DFT results

α-aluminum oxide in R-3c, diffusion of interstitial silver, path: the lowest for long-range travel, charge +2 by r2SCAN meta-GGA (remark: a rival form or path lies close; the supercell may bias an open shell's anisotropy; not checked against measurements) -> activation energy for migration under hydrostatic strain, volume change -1.5% 2.241 eV, activation energy for migration under hydrostatic strain, volume change +1.5% 2.005 eV, hopping barrier for (001) biaxial strain of -2% 2.088 eV, hopping barrier for (001) biaxial strain of +2% 2.104 eV, migration energy at -1% strain under uniaxial stress along [100], most favorable orientation 2.104 eV, migration energy at +1% strain under uniaxial stress along [100], most favorable orientation 2.137 eV
antipolar orthorhombic (Pbca) ZrO2 with Ce on 12.5% of the cation sites, with the dopants clustered on neighbouring sites, stress-free, Zr28Ce4O64 cell by r2SCAN+rVV10 (remark: not checked against measurements) -> energy relative to the polar orthorhombic Pca2_1 phase -8.6 meV per formula unit
the reaction Ir(acac)(CO)2* → Ir(CO)2* + acac* on Si-terminated IrSi(011) (axes b < a < c), acac: acetylacetonate by harmonic transition-state theory on r2SCAN+rVV10//rev-vdW-DF2 (remark: the same calculation in rev-vdW-DF2 missed its lab check on barriers) -> base-10 logarithm of the forward reaction rate constant in s⁻¹ at 200 °C 11.1, base-10 logarithm of the forward reaction rate constant in s⁻¹ at 300 °C 11.6, base-10 logarithm of the forward reaction rate constant in s⁻¹ at 400 °C 12.0, 300 °C reverse rate constant per site at unit coverages, log10(k/s⁻¹) 0.0, log10 of the probability of reaction per surface impingement from the gas at 300 °C 0.0
bare Rh(111) slab, C atom (in C6H5CoO; bonded to H, 2 C and Co; one of 5 alike) of the adsorbed product of the step CoCp(CO)2 → Co(C5H5)(CO)* + CO*, coverage 1.01 per nm² by PBEsol ΔSCF on r2SCAN+rVV10 geometries (remark: not checked against measurements; the product may have lower forms; a charge-transfer final state, so the main line may lie higher) -> core-level C 1s binding-energy shift (relative to C bonded to H, 2 C and Co in gaseous CoCp(CO)2, after adding the adsorbate-free surface's work function) -1.28 eV